| Formula | Symmetry | Case | Method | Remark | Result |
|---|---|---|---|---|---|
| Ti3Pt3Ge2Si | Imm2 | neutral antisite Ge on the Ti sublattice (site 1 of 2), 36-atom cell, from the pure elements | PET-OMat-S (machine-learned potential) | - | ΔE_f 2.19 eV |
| Sc4As2PSe | P4/mmm | - | MS2 | - | atomic volume 19.9 Å3/atom |
| Ag6Cu | R-3m | neutral Ag monovacancy (site 3 of 3), 28-atom cell, Ag-rich | PET-OMat-S (machine-learned potential) | - | ΔE_f 0.65 eV |
| chalcopyrite CuBSe2 | - | substitutional Ru on the Cu site, 1 in 8 | GGA-PBEsol | doubtful | substitution energy E_sub 2.50 eV |
| AuAsTe (001) surface | C2/m | 13.1 Å film | HSE | doubtful | calculated band-gap energy 0.32 eV |
| Hf2AgPdCu2 | I4/mmm | - | optPBE-vdW | - | atomic volume 16.7 Å3/atom |
| ScBi3S6 (001) surface | P21/m | 11.0 Å film | HSEsol+SOC | - | ionization potential 5.17 eV |
| SrPtNiGa2 | Cmme | - | r2SCAN+SOC | - | D(E) averaged from about 0.4 eV below to about 0.4 eV above E_F 0.511 states/eV per atom |
| CaLaGaSi | Amm2 | Sn substituting for Si, 1 in 7 | GGA-PBEsol | - | D(E) averaged from about 0.4 eV below to about 0.4 eV above E_F 0.564 states/eV per atom |
| Nb2Mo3N5 | P-6m2 | neutral Mo monovacancy (site 1 of 2), 40-atom cell, from the pure elements | PET-OMAD-S (machine-learned potential) | - | ΔE_f -0.13 eV |
| W2RuNi | - | (100) film, about 8 Å thick ({110} on the underlying tetragonal axes), with Ir for the outermost Ni | HSE | - | WF 4.91 eV |
| Ra2FeTaO6 | Fm-3m | substitutional Cl on the O site, 1 in 24 | r²SCAN | not the ground state | mean distance between the dopant and its 2 nearest neighbours 2.461 Å; ΔV_atom/V_atom 5.187 % |